Calculated properties

According to B3PW91, trigonal HgB₂C₈N₈ (P3̄m1) has a calculated direct band gap of 6.749 eV.
At the DFT (LDA) level, tetragonal Mg₂SnSiAs₄ (I4̄) (+1% (100) biaxial strain) shows a calculated direct band gap of 1.035 eV.
According to evGW@r2SCAN, monoclinic C₁₄H₈Se₂ (P2₁/c) has a calculated direct band gap of 4.760 eV.
At the hybrid DFT (HSE06) level, tetragonal Lu₂NBi (P4/nmm) (remark: doubtful: the k-points may have missed a band edge, or a crossing of bands) shows a calculated direct band gap of 0.167 eV.